Calculated properties

PbZn4S2Se3 [R3m, #160] by SG4 → hole eff. mass (directional harmonic avg.) 0.383 m_e
La2AgIn3 [P3m1, #156], at 4.5 GPa by HSE06 → N(E) within ~0.2 eV of E_F 0.132 states/eV per atom
YNbO4 [P2/c] by HSE06+BSE → binding energy E_bind of the lowest momentum-direct exciton 1.075 eV, lowest bright exciton energy 4.881 eV, refractive index at 589 nm including excitonic effects 2.225
8H-SiC [P63mc], +1.5% uniaxial strain along [0001] by HSE06 → computed lowest direct band-gap energy E_dir 3.873 eV; vs expt.: unstrained SiC (cubic, F-43m): smallest direct gap = 6.0 eV (300 K)
ordered In0.5Ga0.5As0.5Sb0.5 [P3m1, #156] by PET-MAD-S 1.6 (machine-learned potential) → orientation-averaged phonon thermal conductivity at 300 K 9.817 W m-1 K-1, in-plane (⊥ c) lattice thermal conductivity at 300 K 10.30 W m-1 K-1, phonon thermal conductivity along the c-axis at 300 K 8.847 W m-1 K-1, average lattice thermal conductivity of the isotopically pure crystal at 300 K 9.889 W m-1 K-1
Hg2Al [Cmmm] by PBEsol (remark: without LO-TO splitting) → highest phonon wavenumber at q = 0 (without LO–TO splitting) 168 cm-1
Hf2Zr3Rh [R-3m, #166] by r2SCAN → electrical resistivity at 300 K 86.1 μΩ cm
LaIrH6 [R-3m, #166], +2.4% biaxial (11-20) strain at constant perpendicular cell length by r2SCAN → mean NN distance 1.774 Å, minimum distance from H to its nearest neighbors 1.658 Å, maximum first-shell bond length around hydrogen 1.658 Å
W3V [Cmcm, #63], at the lattice parameters of Nb3V by HSE06 → computed energy gap 0.00 eV
ordered In0.4Ga0.6P [I-4m2, #119] by r2SCAN (remark: without LO-TO splitting) → highest phonon wavenumber at q = 0 (without LO–TO splitting) 371 cm-1
In2MnCdF6 [Fm-3m] by r2SCAN (remark: not the ground state) → electron effective mass 0.47 m_e
SrCaCd4O6 [C2] by PBEsol (remark: doubtful) → average electronic part of the relative permittivity 5.567, orientationally averaged refractive index in the long-wavelength limit 2.360